DFT results

r²SCAN+rVV10//rev-vdW-DF2 run on the reaction CH3CH2OH* → CH3CH2O* + H* on Ru(0001) precovered with 1.3 dmbd per nm², 1.59 nm² cell, dmbd: 2,3-dimethylbutadiene (remark: the same calculation in rev-vdW-DF2 missed its lab check on clean surfaces' barriers; any barrier to entering the layer is left out) finished: energy of the activated complex relative to the reactant in the gas phase = -0.18 eV
optB88-vdW//rev-vdW-DF2 run on reaction Ir(C2H4)2(Cp)* → Ir(C2H4)(Cp)* + C2H4* on Ir(211) precovered with 1.6 (Cp) per nm², 1.82 nm² cell (remark: the same calculation in rev-vdW-DF2 missed its lab check on clean surfaces' barriers) finished: energy of the activated complex relative to the reactant in the gas phase = -2.25 eV
RPBE//rev-vdW-DF2 run on the reaction CH3CH(CH3)OH* → CH3CH(CH2)OH* + H* on Rh(111) precovered with 6.0 Cl per nm², 1.01 nm² cell (remark: any barrier to entering the layer is left out) finished: energy of the activated complex relative to the reactant in the gas phase = 1.36 eV
r²SCAN+rVV10//rev-vdW-DF2 run on the reaction MoCp2Cl2* → MoCp2Cl* + Cl* on Mo(110) precovered with 5.7 CH3 per nm², 1.75 nm² cell (remark: the same calculation in rev-vdW-DF2 missed its lab check on clean surfaces' barriers; any barrier to entering the layer is left out) finished: energy of the activated complex relative to the reactant in the gas phase = -0.91 eV
RPBE//rev-vdW-DF2 run on reaction Si2Cl6* → 2 SiCl3* on Co/Si-terminated CoSi(100) precovered with 20.5 Co per nm², 1.17 nm² cell (remark: the path may rise further; only an estimate, as no saddle converged; further bonds break past the saddle) finished: energy of the activated complex relative to the reactant in the gas phase = 0.95 eV